LiSrBrCl2 (space group P2_1/m, No. 11) | r2SCAN+rVV10 | minimum Li–Cl interatomic distance 2.45 angstrom | minimum Li–Br interatomic distance 2.61 angstrom | minimum Sr–Cl interatomic distance 2.91 angstrom
K3CuMg2Cl9 (space group C2/m, No. 12) | r²SCAN | minimum Cu–Cl interatomic distance 2.25 angstrom | minimum Mg–Cl interatomic distance 2.45 angstrom | minimum K–Cl interatomic distance 3.14 angstrom
Y3Ni8Pd (space group R3m, No. 160) | r²SCAN | closest Ni–Ni contact distance 2.44 angstrom | minimum Y–Ni interatomic distance 2.76 angstrom | minimum Ni–Pd interatomic distance 2.77 angstrom
C4H10N12O2 (space group Cc, No. 9) | r2SCAN+rVV10 | minimum H–N interatomic distance 1.01 angstrom | minimum O–N interatomic distance 1.29 angstrom | minimum C–N interatomic distance 1.31 angstrom | closest N–N contact distance 1.32 angstrom
Ca3Zn2Sn4 (space group C2/m) | r²SCAN | minimum Zn–Sn interatomic distance 2.72 angstrom | minimum Ca–Zn interatomic distance 3.16 angstrom | minimum Ca–Sn interatomic distance 3.22 angstrom
Pa3WN7 (space group C222_1, No. 20) | r²SCAN | minimum W–N interatomic distance 1.87 angstrom | minimum Pa–N interatomic distance 2.22 angstrom
Mg2InN (space group P6_3/mmc, No. 194) | r²SCAN | minimum Mg–N interatomic distance 2.12 angstrom | closest In–In contact distance 3.21 angstrom
CaRh2Ge2 (space group I4/mmm, No. 139) | r²SCAN | minimum Rh–Ge interatomic distance 2.44 angstrom | minimum Ca–Ge interatomic distance 3.21 angstrom
Sc4CoNi3 (space group P4/mmm) | r²SCAN | minimum Sc–Ni interatomic distance 2.71 angstrom | minimum Sc–Co interatomic distance 2.72 angstrom
ordered Hf1.5Zr0.5Ru (space group P4/mmm, No. 123) | r²SCAN | minimum Hf–Ru interatomic distance 2.80 angstrom | minimum Hf–Zr interatomic distance 3.12 angstrom
La2CuScS5 (space group Pnma, No. 62) | r²SCAN | minimum Cu–S interatomic distance 2.26 angstrom | minimum Sc–S interatomic distance 2.55 angstrom | minimum La–S interatomic distance 2.91 angstrom
KCaLaCl6 (space group P-31c, No. 163) | r2SCAN+rVV10 | minimum Ca–Cl interatomic distance 2.73 angstrom | minimum La–Cl interatomic distance 2.79 angstrom | minimum K–Cl interatomic distance 3.11 angstrom
C10H24N2NiO6 (space group C2, No. 5) | r2SCAN+rVV10 | minimum H–O interatomic distance 0.98 angstrom | minimum N–H interatomic distance 1.02 angstrom | minimum H–C interatomic distance 1.09 angstrom | minimum C–O interatomic distance 1.25 angstrom | minimum Ni–O interatomic distance 2.05 angstrom
Cr3Te2S2 (space group C2/m, No. 12) | r²SCAN | minimum Cr–S interatomic distance 2.39 angstrom | minimum Cr–Te interatomic distance 2.81 angstrom
Sc4CuAg3 (space group P4/mmm, No. 123) | r²SCAN | minimum Sc–Cu interatomic distance 2.84 angstrom | minimum Sc–Ag interatomic distance 2.95 angstrom
C15H6F4INO (space group P21) | r2SCAN+rVV10 | minimum C–H interatomic distance 1.08 angstrom | minimum C–N interatomic distance 1.31 angstrom | minimum C–F interatomic distance 1.33 angstrom | minimum C–O interatomic distance 1.34 angstrom | closest C–C contact distance 1.37 angstrom | minimum C–I interatomic distance 2.10 angstrom
Y2Rh2In (space group C2/c) | r²SCAN | closest Rh–Rh contact distance 2.57 angstrom | minimum Rh–In interatomic distance 2.72 angstrom | minimum Y–Rh interatomic distance 2.88 angstrom
Sc5Sn2Si2 (space group Cmce, No. 64) | r²SCAN | closest Si–Si contact distance 2.63 angstrom | minimum Sc–Si interatomic distance 2.75 angstrom | minimum Sc–Sn interatomic distance 2.93 angstrom
AgPd3O6 (space group Cmmm, No. 65) | r²SCAN | minimum Pd–O interatomic distance 1.97 angstrom | minimum Ag–O interatomic distance 2.26 angstrom
Pb2HoAl3O8 (space group Pn-3m, No. 224) | r²SCAN | minimum Al–O interatomic distance 1.73 angstrom | minimum Ho–O interatomic distance 2.25 angstrom | minimum Pb–O interatomic distance 2.34 angstrom
LaPt3Ge2 (space group P6_3/mmc, No. 194) | r²SCAN | minimum Pt–Ge interatomic distance 2.51 angstrom | closest Pt–Pt contact distance 2.79 angstrom | minimum La–Ge interatomic distance 3.20 angstrom
Na5AgP2 (space group P6_3/mmc, No. 194) | r²SCAN | minimum Ag–P interatomic distance 2.38 angstrom | minimum Na–P interatomic distance 2.87 angstrom | minimum Na–Ag interatomic distance 2.88 angstrom
ScZrFeNi (space group P4mm) | r²SCAN | minimum Zr–Fe interatomic distance 2.69 angstrom | minimum Zr–Ni interatomic distance 2.76 angstrom | minimum Sc–Fe interatomic distance 2.78 angstrom
As5Se8 (space group F-43m, No. 216) | r2SCAN+rVV10 | minimum As–Se interatomic distance 2.43 angstrom